crystal  space group  case  functional  atomic volume [Å^3/atom]
CuGeF6  P-1  (001)-plane biaxial strain: -1.5%  HSE  12